Calculations on NiSi2Se5F (C2/m) with r²SCAN+rVV10 yield a formation energy from the elements of -0.82 eV/atom. Calculations on trigonal IrInO (P-3, trigonal) with r2SCAN yield a formation energy from the elements of -0.89 eV/atom. With r²SCAN+rVV10, we obtain for Ag2CuSeO4 (P-1) a formation energy from the elements of -0.61 eV/atom. In experiments on Li2SiO3 (orthorhombic, Cmc21), the formation enthalpy is -1653 kJ/mol. Calculations on monoclinic lithium metasilicate (C2/m, monoclinic) with r2SCAN yield a formation energy from the elements of -2.66 eV/atom. Calculations on Ba3FeTiN4 (C2/m) with r2SCAN yield a formation energy from the elements of -1.04 eV/atom. With r²SCAN+rVV10, we obtain for AgBi2GaO5 (P21) a formation energy from the elements of -1.29 eV/atom. With r²SCAN+U, we obtain for rhombohedral CuNdO3 (R-3c, rhombohedral) a formation energy from the elements of -2.22 eV/atom. Calculations on rhombohedral AlBiO3 with r2SCAN yield a formation energy from the elements of -2.26 eV/atom.